DFT results

Q: What does optB88-vdW give for monoclinic ordered Zr$_{0.5}$Ti$_{0.5}$AuAl [C2/m] (remark: doubtful: it includes the strain energy of another functional's geometry)?
A: The ΔH$_{mix}$ relative to TiAuAl (P63/mmc) and ZrAuAl (P63/mmc) is -1.000 meV/atom.

Task: estimate the r2SCAN result for Zr3TiAu4Al4 [C2/m] (remark: doubtful: the cell and its end members may not have kept one structure).
Answer: ΔH$_{mix}$ relative to TiAuAl (P63/mmc) and ZrAuAl (P63/mmc) 0.779 meV/atom